formula & space group & system & theory & result \\
\hline
monoclinic SnTi$_2$NbS$_8$ & C2 & freestanding sheet, thickness 1 layer & r²SCAN+D3(BJ) & mean nearest-neighbour (NN) spacing 2.416 Å; vertical height h between the lowest and highest atoms 2.869 Å; lattice parameter a 6.093 Å; unit cell dimension b 7.059 Å \\
AlZnZr$_2$ & - & thin film exposing the (100) face, thickness ≈ 11 Å, indexed as {110} in the underlying tetragonal cell, Ga substituted for the outermost Al & PBEsol & mean nearest-neighbour (NN) spacing 2.876 Å; vertical height h between the lowest and highest atoms 8.540 Å; distance from a substituted site to the nearest host atom in the film 2.886 Å \\
Hf2IrPd & Cmcm & (010) surface, 9.6 Å film & r2SCAN & mean nearest-neighbour (NN) spacing 2.719 Å; film thickness measured between the outermost atomic centers 7.290 Å; closest atom–atom distance 2.642 Å \\
orthorhombic Al$_6$Rh$_5$Ru & Immm & (001)-oriented surface, 18.9 Å thick & r2SCAN & mean nearest-neighbour (NN) spacing 2.546 Å; film thickness measured between the outermost atomic centers 16.83 Å; closest atom–atom distance 2.504 Å \\
Sn$_4$Zn$_2$Sr$_3$ & - & thin film exposing the (110) face, film thickness ~9 Å, plane indexed on the ordered lattice, Pb replacing the outermost Sn atoms & PBEsol & mean nearest-neighbour (NN) spacing 2.921 Å; vertical height h between the lowest and highest atoms 7.340 Å; distance from a substituted site to the nearest host atom in the film 2.740 Å \\
rhombohedral Ga$_4$BAs$_3$Sb$_2$ & R3m & (11$\bar{2}$0)-oriented surface, 6.0 Å thick & r2SCAN & mean nearest-neighbour (NN) spacing 2.391 Å; film thickness measured between the outermost atomic centers 4.901 Å; closest atom–atom distance 2.247 Å \\
tetragonal In$_2$ScYN$_4$ & P4mm & (110)-oriented surface, 9.4 Å thick & HSE06 & mean nearest-neighbour (NN) spacing 2.244 Å; film thickness measured between the outermost atomic centers 7.197 Å; closest atom–atom distance 2.152 Å \\
Cs2TlCl5 & I4mm & (100) surface, 15.4 Å film & HSE06 & mean nearest-neighbour (NN) spacing 2.790 Å; film thickness measured between the outermost atomic centers 15.09 Å; closest atom–atom distance 2.464 Å \\
Ga2Ti2O7 & P21/c & (010) surface, 14.7 Å film & HSE06 & mean nearest-neighbour (NN) spacing 1.809 Å; film thickness measured between the outermost atomic centers 13.85 Å; closest atom–atom distance 1.712 Å \\
orthorhombic TaTi$_2$Si$_6$ & C222 & (001)-oriented surface, 6.5 Å thick & r2SCAN & mean nearest-neighbour (NN) spacing 2.588 Å; film thickness measured between the outermost atomic centers 4.438 Å; closest atom–atom distance 2.579 Å \\
tetragonal Pd$_2$RuHf$_3$ & P4/mmm & (110)-oriented surface, 4.5 Å thick & r2SCAN & mean nearest-neighbour (NN) spacing 2.627 Å; film thickness measured between the outermost atomic centers 2.289 Å; closest atom–atom distance 2.601 Å \\
Sc2ZrAl5 & I4/mmm & (100) surface, 8.2 Å film & r2SCAN & mean nearest-neighbour (NN) spacing 2.849 Å; film thickness measured between the outermost atomic centers 6.580 Å; closest atom–atom distance 2.804 Å \\
RuIr8 & I4/mmm & (110) surface, 11.5 Å film & r2SCAN & mean nearest-neighbour (NN) spacing 2.650 Å; film thickness measured between the outermost atomic centers 9.406 Å; closest atom–atom distance 2.621 Å \\
hexagonal SnRhLa & P$\bar{6}$2m & (10$\bar{1}$0)-oriented surface, 6.4 Å thick & r2SCAN & mean nearest-neighbour (NN) spacing 2.802 Å; film thickness measured between the outermost atomic centers 5.075 Å; closest atom–atom distance 2.662 Å \\
cubic AlAuScLi & F$\bar{4}$3m & (110)-oriented surface, 6.8 Å thick & r2SCAN & mean nearest-neighbour (NN) spacing 2.684 Å; film thickness measured between the outermost atomic centers 7.305 Å; closest atom–atom distance 2.605 Å \\
SnCu$_3$ & - & thin film exposing the (0001) face, about 8 Å thick, with aluminum in place of the outermost tin & PBEsol & mean nearest-neighbour (NN) spacing 2.575 Å; vertical height h between the lowest and highest atoms 6.264 Å; distance from a substituted site to the nearest host atom in the film 2.641 Å \\